{"compound": "Zr₄Sc₇CuN₁₂", "space_group": "R3̄m, #166", "method": "r2SCAN meta-GGA", "magnetic moment per atom [μB/atom]": 0.00}
{"compound": "BiBeSrH", "space_group": "P6₃mc, #186", "method": "r2SCAN meta-GGA", "magnetic moment per atom [μB/atom]": 0.00}